crystal  symmetry  case  method  result
anti-Th3P4-type Y4Sb3  -  (100) facet, outermost layer half a layer of Sb, subsurface 2 Y  r2SCAN+rVV10  WF 3.53 eV
Re2N  P63/mmc  (0001) surface, ending in half a plane of N over Re  r2SCAN  half the trace of the surface stress tensor (tensile positive) 3.4 N/m
Sr3Ga2P4  C2/c  C on P's site, site 8f at 0.16 0.08 0.58, in the growth that favours it most  r2SCAN with HSE06 band edges  ΔH_f (E_F = E_VBM + E_g/2) 2.21 eV
monoclinic Ba6RhPd  #12  -  r2SCAN+rVV10  nearest-neighbour Ba–Rh distance 3.05 angstrom; nearest-neighbour Ba–Pd distance 3.15 angstrom
monoclinic Ca2GaGeP  #11  (10-1) facet, outermost layer Ge, subsurface Ca  r2SCAN+rVV10  specific surface energy 0.75 J/m²
orthorhombic Zn3WN4  #31  nitrogen on the zinc site (N(Zn)), site 4b at 0.25 0.33 0.5, in equilibrium with the phases into which the crystal would decompose  r2SCAN with HSE06 band edges  E_f(q = +3, E_F = E_VBM) 3.66 eV; E_f(q = +2, E_F = E_VBM) 4.56 eV; E_f(q = +1, E_F = E_VBM) 5.18 eV; E_f(q = 0, E_F = E_VBM) 6.50 eV; E_f(q = -1, E_F = E_VBM) 8.08 eV; E_f(q = -2, E_F = E_VBM) 10.37 eV
tetragonal ordered Ga0.5Al0.5Sb  #115  aluminum on the gallium site (Al(Ga)), in the growth that favours it most  r2SCAN+rVV10 with HSE06 band edges  E_f(q = 0, E_F = E_VBM) 0.01 eV
Ag2TeCl6  R-3  -  HSE06  computed monolayer bandgap E_g 3.75 eV